Calculated properties

According to r2SCAN with HSE06 band edges, a Rb-on-La antisite defect (RbLa) in rubidium lanthanum tungstate (RbLaW2O8) [C2/m] (remark: further charges may be stable) has a N_unpaired (q = 0) of 0.00, a N_unpaired (q = -1) of 1 and a N_unpaired (q = -2) of 0.00.
At the r2SCAN+rVV10 with HSE06 band edges level, Co substituting for Ge (CoGe) in ordered GeSe0.875S0.125 [P-1] (atomic position 2i: 0.33, 0.73, 0.63) shows a N_unpaired (q = 0) of 3 and a N_unpaired (q = -1) of 2.
According to r2SCAN with HSE06 band edges, Cr substituting for Ge (CrGe) in phenacite-type trigermanium tetranitride has a N_unpaired (q = +2) of 0.00, a N_unpaired (q = +1) of 1, a N_unpaired (q = 0) of 2 and a N_unpaired (q = -1) of 3.
According to r2SCAN with HSE06 band edges, Ni substituting for Cu (NiCu) in Ga2CuAgSe4 [I-4] has a N_unpaired (q = +1) of 2 and a N_unpaired (q = 0) of 1.
According to r2SCAN+rVV10 with HSE06 band edges, N substituting for Se (NSe) in ordered SrSe0.25S0.75 [C2/m] has a N_unpaired (q = +1) of 2, a N_unpaired (q = 0) of 1 and a N_unpaired (q = -1) of 0.00.
According to r2SCAN with HSE06 band edges, a F-site vacancy (VF) in barium fluosilicate (BaSiF6) [R-3m] has a N_unpaired (q = +1) of 0.00, a N_unpaired (q = 0) of 1 and a N_unpaired (q = -1) of 0.00.
At the r2SCAN+rVV10 with HSE06 band edges level, a K-site vacancy (VK) in SnAu2K2S4 [P-1] (atomic position 2i: 0.03, 0.26, 0.08) (remark: further charges may be stable) shows a N_unpaired (q = 0) of 1 and a N_unpaired (q = -1) of 0.00.
According to r2SCAN with HSE06 band edges, B substituting for Si (BSi) in CaSrSi [Pnma] (remark: further charges may be stable) has a N_unpaired (q = +2) of 1, a N_unpaired (q = 0) of 1 and a N_unpaired (q = -1) of 0.00.
At the r2SCAN with HSE06 band edges level, a H-site vacancy (VH) in neodymium sulfate hydroxide (Nd(SO4)(OH)) [P21/c] shows a N_unpaired (q = +1) of 0.00, a N_unpaired (q = 0) of 1 and a N_unpaired (q = -1) of 0.00.
According to r2SCAN with HSE06 band edges, Se vacancy in AgCuCdSiSe4 [I-4] has a N_unpaired (q = +2) of 0.00, a N_unpaired (q = 0) of 0.00 and a N_unpaired (q = -1) of 1.
At the r2SCAN with HSE06 band edges level, vanadium substituting for Hf in c-trihafnium tetranitride shows a N_unpaired (q = +1) of 0.00, a N_unpaired (q = 0) of 1, a N_unpaired (q = -1) of 2 and a N_unpaired (q = -2) of 3.
At the r2SCAN with HSE06 band edges level, Cl substituting for O (ClO) in Sm2O2CN2 [P-3m1] (remark: further charges may be stable) shows a N_unpaired (q = +1) of 0.00, a N_unpaired (q = 0) of 1 and a N_unpaired (q = -1) of 0.00.
According to r2SCAN with HSE06 band edges, Na vacancy in Na3As [P63/mmc] (site 4f at 1/3 2/3 0.58) (remark: further charges may be stable) has a N_unpaired (q = 0) of 1 and a N_unpaired (q = -1) of 0.00.
According to r2SCAN with HSE06 band edges, an Al-site vacancy (VAl) in ordered Ga0.5Al0.5P [I-42d] (remark: further charges may be stable) has a N_unpaired (q = +3) of 0.00, a N_unpaired (q = +1) of 0.00, a N_unpaired (q = -1) of 2, a N_unpaired (q = -2) of 1 and a N_unpaired (q = -3) of 0.00.
At the r2SCAN with HSE06 band edges level, Cl substituting for O (ClO) in barium metatitanate (BaTiO3) [C2221] (on the 4b lattice site at 0, 0.52, 0.25) (remark: further charges may be stable) shows a N_unpaired (q = +1) of 0.00 and a N_unpaired (q = 0) of 1.
According to r2SCAN with HSE06 band edges, Be substituting for Al (BeAl) in magnesium thioaluminate (MgAl2S4) [Pnma] (4c site (0.41, 0.25, 0.91)) has a N_unpaired (q = +1) of 0.00, a N_unpaired (q = 0) of 1 and a N_unpaired (q = -1) of 0.00.